First-principles data

At the PBEsol level, the intermetallic Ni8In(100) surface (I4/mmm, tetragonal) (7.6 Å slab) shows a net moment of 0.47 μB per atom.